First-principles data

isolated neutral Y–Xe atom pair, lowest state found, impact parameter b = 0, vs. Ecm / scalar-relativistic ωB97M-V (remark: not checked against measurements) / distance of closest approach (at 1000 eV) 0.707 Å / distance of closest approach (at 3000 eV) 0.501 Å
isolated neutral Rb–La atom pair, lowest state found, impact parameter b = 0, vs. Ecm / scalar-relativistic CCSD(T) (remark: not checked against measurements) / distance of closest approach (at 1 eV) 2.618 Å / distance of closest approach (at 3 eV) 2.331 Å / distance of closest approach (at 10 eV) 1.983 Å / distance of closest approach (at 30 eV) 1.639 Å / distance of closest approach (at 100 eV) 1.279 Å / distance of closest approach (at 300 eV) 0.971 Å
an isolated pair of neutral Cl and I atoms, lowest electronic state found, head-on collision, by centre-of-mass energy / scalar-relativistic MP2 (remark: not checked against measurements) / distance of closest approach (at 1000 eV) 0.593 Å
an isolated pair of neutral K and Ge atoms, lowest electronic state found, head-on collision, by centre-of-mass energy / scalar-relativistic r2SCAN (remark: not checked against measurements) / distance of closest approach (at 1000 eV) 0.523 Å / distance of closest approach (at 3000 eV) 0.3513 Å